Computed values

DFT-r2SCAN gives Ni12Fe3Nb (P4/mmm, #123) a maximum sphere-projected spin moment of 3.26 μB.

DFT-r2SCAN predicts that ZrV2Fe9 (R-3m) has a Js of 1.16 T and a spin polarization at EF of -28 %.

DFT-r2SCAN predicts that AlCu (P4/mmm, #123) has a mean Cu Bader volume of 17.8 Å3 and a mean Al Bader volume of 8.1 Å3.

DFT-r2SCAN predicts that Sn4In (Cmmm, #65) has a Sn 5p PDOS per atom integrated over occupied states of 2.4 and a normalized first moment of the occupied Sn 5p projected density of states about EF of -3.18 eV.

r2SCAN+rVV10 predicts that CuPt2Ba6Br3 (C2/m, #12) has a plasma frequency of 2.61 eV, an RMS Fermi velocity of 3.77 ×10⁵ m/s, a λ × ρ0 of 28.1 ×10⁻¹⁶ Ω m², a smallest principal plasma frequency of 1.28 eV, a maximum plasma frequency of 3.08 eV and a ρ0λ along the best axis of 20.3 ×10⁻¹⁶ Ω m².

DFT-r2SCAN predicts that Cr2Mo4V5 (P-1, #2) has a total magnetic moment per atom of 0.00 Bohr magnetons per atom.

DFT-r2SCAN predicts that NiLa2Ge3 (P6/mmm, #191) has an imaginary part of the interband dielectric function at 3 eV of 12 and an imaginary part of the interband dielectric function at 5 eV of 8.6.

r2SCAN+rVV10 predicts that TcAg3Br7 (Cm, #8) has a m*_DOS (electrons) of 7.7 mₑ, a NC (300 K) of 5.4e+20 cm⁻³, an energy separation to the next conduction band of the same spin of 0.01 eV, a hole mass of 2.1 mₑ, a density-of-states mass md* for holes of 4.7 mₑ and a valence-band effective DOS at room temperature of 2.5e+20 cm⁻³.

r2SCAN+U+rVV10 predicts that W2K4OCl10 (I4/mmm, #139) has a W-projected spin moment magnitude from a calculation with spin-orbit coupling of 0.83 μB and an O-projected spin moment magnitude from a calculation with spin-orbit coupling of 0.27 μB.

DFT-r2SCAN predicts that La2Ir4InAs3 (P-4m2) has an imaginary part of the interband dielectric function at 0.5 eV of 22, an imaginary part of the interband dielectric function at 0.75 eV of 20, an imaginary part of the interband dielectric function at 1 eV of 29, an imaginary part of the interband dielectric function at 1.25 eV of 24, an imaginary part of the interband dielectric function at 1.5 eV of 16 and an imaginary part of the interband dielectric function at 2 eV of 17.

DFT-r2SCAN gives AuCuS4 (P2/c, #13) a hole eff. mass (15° from bc-plane normal) of 0.37 mₑ, a mh at 15° to [001] of 0.65 mₑ and a b-axis hole effective mass of 0.84 mₑ.

DFT-r2SCAN gives Zn4Ca3Ge2 (C2/m, #12) a formation energy per atom of -0.50 eV atom⁻¹.

r2SCAN+rVV10 gives ordered La3SiTe1.5S0.5 (C2/m, #12) an elastic constant C44 of 64.2 GPa, an elastic constant C55 of 29.6 GPa, an elastic constant C66 of 24.5 GPa, an elastic constant C15 of 18.2 GPa, an elastic constant C25 of -10.9 GPa and an elastic constant C35 of -9.9 GPa.

DFT-r2SCAN gives Ba2Pd3 (Cmce) a ρλ figure of merit along the worst transport axis of 62.0 ×10⁻¹⁶ Ω m².

DFT-r2SCAN predicts that ullmannite-type IrBiTe has a bulk elastic modulus of 120 GPa.

r2SCAN+U predicts that CrTa2O5N (Cmmm) has a m*_DOS (electrons) of 0.98 mₑ, a NC (300 K) of 2.4e+19 cm⁻³, an energy separation to the next conduction band of the same spin of 0.34 eV, a hole mass of 5.8 mₑ, a density-of-states mass md* for holes of 6.3 mₑ and a valence-band effective DOS at room temperature of 4e+20 cm⁻³.